{"compound": "a-Ga-Zn-O (cation ratio Ga:Zn = 2:1)", "system": "Ga atom (bonded to 4 O; 2.96 Å from the defect) at interstitial H (charge -1; as a hydroxyl; nearest metals Ga at 2.4 Å, Zn at 2.7 Å, Ga at 2.8 Å, Ga at 3.0 Å and Ga at 3.0 Å)", "method": "DFT (r2SCAN)", "remark": "not checked against measurements; a learned potential made the glass; metals trap two of the electrons; without the cell's charged background, about 0.2 eV higher per unit of positive charge; with the core hole its sign may differ", "initial-state Ga 1s core-level shift (CLS) from the mean Ga binding energy in the defect-free film [eV]": -0.24, "Ga 1s binding energy shift in the initial-state approximation, relative to the same atom without the defect [eV]": -0.08}
{"compound": "CHOH adsorbed on Ir(211) precovered with 9.1 CO per nm²", "system": "1.09 nm² cell", "method": "rev-vdW-DF2", "net adsorbate charge (Bader partitioning of the electron density) [e]": 0.13, "adsorbate-induced work function change [eV]": -0.09, "highest adsorbate normal-mode frequency (harmonic approximation) [cm^-1]": 2994}
{"compound": "SiH4 on acac-precovered Mo(110) (2.3 acac/nm²)", "system": "1.75 nm² cell, acac: acetylacetonate", "method": "RPBE//rev-vdW-DF2", "remark": "the same calculation in rev-vdW-DF2 missed its lab check on clean surfaces; an adsorbed state may be short-lived; it may split as it lands; the layer has a lower arrangement that the search missed; the clean surface's cell may differ in width", "change in adsorbate binding energy from the clean surface (positive = weakened, negative = strengthened) [eV]": 0.56}
{"compound": "gas-phase oxygen transfer Ir(C2H4)(acac) + N2O → IrO(C2H4)(acac) + N2", "system": "acac: acetylacetonate", "method": "ωB97X-D3(BJ)", "remark": "spin-contaminated", "S(TS) − S(separated reactants) at 298 K and 1 bar on the singlet spin surface [J/(mol K)]": -151.8, "zero-point energy of the singlet transition state relative to the separated reactants [kJ/mol]": -3.8}
{"compound": "α-cristobalite SiO2(101) with 4.9 single silanols per nm²", "system": "one impact of a neutral 25 eV Ar atom, incident along the normal, aimed at a point 0.1 Å from the highest Si atom, on a line that passes 0.87 Å from O at the top and 1.68 Å from H 0.1 Å above the top, slab at 0 K, depths below the host's highest atom, negative above it", "method": "r²SCAN molecular dynamics", "remark": "the total energy wasn't well conserved; one trajectory, not a mean", "slab KE at t = 60.8 fs [eV]": 8.77, "slab KE at t = 100.4 fs [eV]": 8.20, "slab KE at t = 139.4 fs [eV]": 9.83, "slab KE at t = 178.4 fs [eV]": 7.79, "slab KE at t = 217 fs [eV]": 7.64, "slab KE at t = 257.1 fs [eV]": 6.99}
{"compound": "A-lanthanum sesquioxide", "system": "C substituting for O, net spin 1 μB at charge +1 and 2 μB at charge 0, in a metastable form at charge +1", "method": "DFT (r2SCAN)", "remark": "one charge is never the lowest (negative U); a lower electronic state was found; the host also self-traps holes; such values missed their lab check", "FWHM at 0 K of the luminescence from hole capture by a centre of charge 0 [eV]": 0.39}
{"compound": "rutile tin(IV) oxide", "space_group": "P4_2/mnm", "system": "Sc substituting for Sn, charge +1, spin 1, about C2v symmetry, nucleus: Sn with 6 O at 2.00 to 2.18 Å, 2.18 Å from the atom with the most spin, mean of 2 alike", "method": "DD-PBE0 on HSE06 geometries", "Voronoi atomic spin population ρ [electrons]": -0.006}
{"compound": "distorted cubic TaN(100) without adsorbates", "system": "surface N atom (bonded to 5 Ta, and to Ru of the adsorbate; 0.8 Å below the adsorbate-free surface's top heavy atom) beside intact adsorbed RuO4, coverage 0.65 per nm²", "method": "PBEsol ΔSCF on r²SCAN+rVV10 geometries", "remark": "its lab check passed, but had no case like this; the thin slab distorts; the surface is metastable, as it has a lower form; partly dissociated, with a bond stretched by over 18%; may be in another magnetic state; the slab is probably too thin, so it may be 0.4 eV off; a bond of the surface opens", "N 1s core-level binding energy relative to E_F (calibrated against one experimental peak) [eV]": 397.72, "N 1s binding energy shift relative to the substrate peak [eV]": -0.92}
{"compound": "ScAl", "space_group": "Pm-3m", "system": "antisite disorder, long-range order parameter 0.75, where 1 is ordered and 0 random, begun with parallel moments, atoms at rest, averaged over directions", "method": "PBEsol + Kubo-Greenwood", "remark": "not checked against measurements; relaxed without spin", "residual resistivity ρ_↑ of the spin channel parallel to the initial magnetic moments [μΩ·cm]": 310, "spin-resolved residual resistivity for spin opposite to the starting magnetization [μΩ·cm]": 300}
{"compound": "Al-doped monoclinic Hf0.75Zr0.25O2 (P21/c) with Al on 6.25% of cation sites and charge-compensating vacancies on 1.56% of O sites", "system": "stress-free, one quasi-random Hf23Zr7Al2O63 cell", "method": "DFT (LDA)", "remark": "not checked against measurements", "mean optical dielectric constant": 4.94}
{"compound": "c-boron nitride", "system": "missing N atom adjacent to Si substituting for B, charge 0, spin 1, about C3v symmetry, nucleus: B with 4 N at 1.56 to 1.58 Å, 4.66 Å from the atom with the most spin, mean of 3 alike", "method": "r²SCAN on HSE06 geometries", "remark": "in a test radical the isotropic part was over 25% off the all-electron value", "isotropic hyperfine parameter a for ¹¹B [MHz]": 3.27, "¹¹B anisotropic hyperfine constant b (A∥ = a + 2b) [MHz]": 0.53}
{"compound": "amorphous ZrO2 on amorphous Al2O3", "system": "O atom (bonded to 2 Zr at 1.98 to 2.03 Å with an angle of 139°; 5.3 Å from the defect's centre; 5.2 Å into the amorphous ZrO2 from the other interface) at an O vacancy (charge +1; spin moment 1 μB; 1.8 Å into the amorphous ZrO2 from the interface) in a stack", "method": "PBEsol ΔSCF on HSE06 geometries", "remark": "atoms' shifts narrowly missed their lab check; one small model of the interface; the mean of any spin-split line", "XPS binding-energy shift of O 1s from the same atom's defect-free value [eV]": 0.13}
{"compound": "wolfram", "space_group": "Im-3m", "system": "ordered alloy with Cr substituting for 1 of 16 W atoms, neutral W15Cr cell of symmetry Pm-3m, in tension along [100], other stresses relaxed", "method": "DFT-PBEsol", "true stress at 15% elongation [GPa]": 28.7, "true stress at 17.5% elongation [GPa]": 27.5}
{"compound": "hydroxylated α-Al2O3(0001), with 15.3 bridging OH per nm²", "system": "band of the O-H stretch of hydrogen-bonded OH bonded to two Al (the lower in wavenumber of 2 such; 2 modes per cell) at the reacting site before the step O-SiMe3* + TiCl4 → O-TiCl3* + SiMe3Cl (earlier: SiMe3(NMe2) binds at O-H and loses NMe2 as HNMe2), 1.4 nm² cell", "method": "rev-vdW-DF2", "remark": "not checked against measurements", "out-of-plane IR intensity per cell [km/mol]": 2.0}
{"compound": "amorphous GeSe2", "system": "reaction Se-Se + H2 → Se-H + H-Se of one molecule with one Se-Se bond, at one 2.41 Å bond picked for a low transition state, with the attacked Se bonded to 1 Ge and 1 Se, and the leaving Se to 1 Se and 1 Ge at an angle of 96° to the bond", "method": "rev-vdW-DF2 on r²SCAN+rVV10 geometries", "remark": "the same calculation in r2SCAN+rVV10 missed its lab check on reaction energies; a learned potential made the glass; other bonds change too", "reaction energy ΔE referenced to the isolated molecule and the bare glass, negative if favorable [eV]": 0.19}
{"compound": "SiH2CH3 adsorbed on the PF3-precovered Si-terminated CoSi2(111) surface (1.8 PF3/nm²)", "system": "1.12 nm² cell", "method": "r²SCAN+rVV10//rev-vdW-DF2", "remark": "the same calculation in rev-vdW-DF2 missed its lab check on clean surfaces", "E_form (ref. CH4(g), SiH4(g), H2(g)) [eV]": -0.85, "change in adsorbate binding energy from the clean surface (positive = weakened, negative = strengthened) [eV]": -0.10}
{"compound": "amorphous In-Zn oxide (In:Zn = 1:2)", "system": "In atom (bonded to 6 O; 2.74 Å from the defect) at interstitial H (charge +1; as a hydroxyl; nearest metals Zn at 2.2 Å, In at 2.5 Å, In at 2.7 Å, Zn at 2.8 Å and Zn at 2.9 Å)", "method": "DFT (r2SCAN)", "remark": "not checked against measurements; a learned potential made the glass; without the cell's charged background, about 0.2 eV higher per unit of positive charge; with the core hole its sign may differ", "initial-state In 1s core-level shift (CLS) from the mean In binding energy in the defect-free film [eV]": -0.18, "In 1s binding energy shift in the initial-state approximation, relative to the same atom without the defect [eV]": 0.16}
{"compound": "reconstructed bare β-Si3N4(0001)", "system": "one impact of a neutral 25 eV Ne atom, incident along the normal, on a line that passes 1.78 Å from N 0.8 Å below the top and 0.46 Å from Si 1.9 Å below the top, slab at 0 K, depths below the host's highest atom, negative above it", "method": "r²SCAN molecular dynamics", "remark": "one trajectory, not a mean", "E_kin of the projectile at 30.4 fs [eV]": 5.20, "E_kin of the projectile at 39.2 fs [eV]": 5.57, "E_kin of the projectile at 48 fs [eV]": 4.72, "E_kin of the projectile at 57.5 fs [eV]": 5.14, "E_kin of the projectile at 66.6 fs [eV]": 5.50, "E_kin of the projectile at 75.5 fs [eV]": 5.63}
{"compound": "amorphous InGaZnO4 quenched at 3 K/ps", "system": "O atom (neighbours Ga at 1.77 Å (which has 3 O), Zn at 1.96 Å (4 O), In at 2.19 Å (5 O); 3.48 Å from the defect) at an O vacancy (charge +2; the missing O was bonded to 1 Ga and 2 Zn; nearest metals Zn at 2.2 Å, Ga at 2.7 Å, Zn at 2.8 Å, Zn at 3.0 Å and Ga at 3.5 Å), 1 eV broadening, energy scale calibrated to ZnO's measured peak", "method": "r²SCAN with a full core hole", "remark": "such values missed their lab check; a learned potential made the glass; includes a lasting rearrangement of the glass", "O K-edge XANES onset energy at σ = 0.25 Mb [eV]": 531.58, "centroid energy of the O K-edge absorption spectrum between 528 and 548 eV [eV]": 538.57, "energy of the 1st of 5 peaks in the oxygen K-edge X-ray absorption spectrum [eV]": 533.0, "O K-edge XAS peak position (peak 2 of 5) [eV]": 535.1, "O K-edge photoabsorption peak location (no. 3 of 5) [eV]": 537.3, "position of the 4th of 5 absorption peaks at the O K edge [eV]": 538.8}
{"compound": "[Ir(H2O)6]³⁺(aq) + C2H8N2(aq) ⇌ [Ir(C2H8N2)(H2O)4]³⁺(aq) + 2 H2O", "system": "ligand, in any protonation state: ethylenediamine", "method": "PBE0-D3(BJ)/SMD//B3LYP-D4 with no outer waters", "remark": "the same calculation in ωB97M-V/SMD missed its lab check; the method's mean absolute error on like measurements is 10.0 log units", "log10 of the complex formation constant at 25 °C": 36.7}
{"compound": "aqueous cleavage of the Ge-Si bond of Ge(OH)-Si at a corner of a ten-atom cage cut from silicon and capped with H, as on a (111) face, with Si elsewhere (a cluster model of SiGe) by F⁻", "system": "3 further explicit waters, etchant at 1 mol/L, an alternative to the lowest path found, associative path", "method": "ωB97M-V/C-PCM//B3LYP-D4", "remark": "this method missed its lab check; ωB97M-V's barriers for Ge and SiGe are far above those from measured etch rates", "Gibbs free energy barrier at 25 °C (largest rise from the reactants or any preceding minimum) [kJ/mol]": 142.9}
{"compound": "oxidation of the Ge–Si bond in Ge(OSiH3)2(SiH3)-SiH3 (a cluster model of native-oxide-covered SiGe) by aqueous H2O2", "system": "3 further explicit waters, etchant at 1 mol/L, multistep oxidation", "method": "ωB97M-V/SMD//B3LYP-D4", "remark": "this method missed its lab check; in ωB97M-V/SMD it lies below a neighboring minimum, so is no barrier from that side", "G_rel of the 1st TS (Si–O formation with 2-fold H transfer, 25 °C, separated reactants as reference) [kJ/mol]": 72.9}
{"compound": "transition state in the aqueous cleavage of the Si-H bond of Si(OSiH3)2(SiH3)-H (a cluster model of silicon's native oxide) by acid hydrolysis with H3O⁺", "system": "3 further explicit waters, etchant at 1 mol/L, direct path with no adduct; at this point: Si-O forms, Si-H breaks and 3 H transfers", "method": "B3LYP-D4/C-PCM", "d(Si–H) for the bond to the leaving group [Å]": 1.708, "imaginary frequency magnitude [cm^-1]": 815, "Si···O distance for the bond being formed [Å]": 1.912, "entering group–reaction centre–leaving group angle [deg]": 173}
{"compound": "monoclinic hafnium(IV) oxide", "system": "H at an interstitial site adjacent to Nb substituting for Hf, net spin 1 μB at charge -1 and 2 μB at charge -2, in a metastable form at charge -1", "method": "DD-r²SCAN", "remark": "the pair isn't bound at some charges", "configuration-coordinate difference ΔQ between the q = -1 and q = -2 equilibrium geometries [amu^½ Å]": 1.62, "maximum atomic displacement between charge states -1 and -2 [Å]": 0.13}
{"compound": "amorphous In-Ga-Zn oxide (In:Ga:Zn = 2:3:1)", "system": "O atom (bonded to 1 In and 2 Ga; to 3 Ga without the defect; 3.59 Å from the defect) at interstitial H (charge -1; as H on metal; nearest metals Ga at 1.5 Å, Ga at 2.4 Å, Ga at 2.8 Å, Ga at 3.1 Å and Ga at 3.3 Å)", "method": "DFT (r2SCAN)", "remark": "not checked against measurements; a learned potential made the glass; usually not the lowest form at this charge; includes a lasting rearrangement of the glass; without the cell's charged background, about 0.2 eV higher per unit of positive charge; with the core hole its sign may differ", "initial-state O 1s core-level shift (CLS) from the mean O binding energy in the defect-free film [eV]": -0.33, "O 1s binding energy shift in the initial-state approximation, relative to the same atom without the defect [eV]": 0.05}
{"compound": "monoclinic zirconium(IV) oxide", "space_group": "P2_1/c", "system": "Fe substituting for Zr, charge -1, 5 unpaired electrons", "method": "hybrid DFT (HSE06)", "distance between Fe and its 4th closest O neighbour [Å]": 2.15, "Fe–O stretching force constant for the 4th nearest O atom [eV/Å²]": -0.9, "distance between Fe and its 5th closest O neighbour [Å]": 2.18, "Fe–O stretching force constant for the 5th nearest O atom [eV/Å²]": -0.9, "distance between Fe and its 6th closest O neighbour [Å]": 2.31, "Fe–O stretching force constant for the 6th nearest O atom [eV/Å²]": -2.7}
{"compound": "oxygen vacancy with incorporated hydrogen near the interface between amorphous HfO2 and the amorphous Al2O3 beneath it", "system": "5.0 Å into the amorphous Al2O3 from interface 1", "method": "DFT (r2SCAN)", "remark": "one site in one model; the defect moves or rebonds away from this site; an unsure charge correction; a lower structure may be missing; the passivant doesn't stay bonded at the defect; includes a wider rearrangement of the stack; its depth differs with its charge; not checked against measurements", "ΔE_pass relative to H2 molecules, E_F at mid-gap of a-HfO2 (negative = exothermic) [eV]": 0.03}
{"compound": "7.5 HF nm⁻² on initially bare 4H-SiC(11-20)", "system": "1.07 nm² cell", "method": "RPBE//r²SCAN+rVV10", "remark": "r2SCAN+rVV10 missed its lab check on level shifts", "vacuum-level shift ΔE_vac from the unmodified surface, with the slab-interior potential as reference [eV]": 0.40}
{"compound": "an extra In atom in amorphous Y2O3", "system": "Fermi level at mid-gap", "method": "PBEsol on r²SCAN geometries", "remark": "not checked against measurements; a learned potential made the glass", "lowest-energy charge state [e]": 1}
{"compound": "gallium mononitride", "system": "F substituting for N adjacent to Ca substituting for Ga, charge 0, spin 1/2, about C1 symmetry, nucleus: N with 4 Ga at 1.93 to 1.96 Å, 1.96 Å from the atom with the most spin, the lower in isotropic coupling's size of 2 such", "method": "r²SCAN on HSE06 geometries", "remark": "this charge is never the stable one; in a test radical the isotropic part was over 25% off the all-electron value", "isotropic hyperfine parameter A_iso of ¹⁴N [MHz]": 39.4, "dipolar hyperfine coupling T of ¹⁴N (A∥ = A_iso + 2T) [MHz]": 3.94}
{"compound": "Nb4N3", "space_group": "I4/mmm", "system": "K on Nb's site, the lowest of the inequivalent sites", "method": "optB86b-vdW on r²SCAN geometries", "remark": "not checked against measurements", "solution energy of K relative to bulk K and bulk Nb [eV]": 4.09}
{"compound": "gallium monoarsenide", "system": "antisite Ga on the As sublattice adjacent to antisite Ga on the As sublattice, charge -1, spin 1/2, about C1 symmetry, nucleus: Ga with 3 As at 2.45 to 2.53 Å and 1 Ga at 2.54 Å, 2.54 Å from the atom with the most spin", "method": "PBEsol on HSE06 geometries", "remark": "sensitive to the k-mesh", "Voronoi atomic spin population ρ [electrons]": 0.034}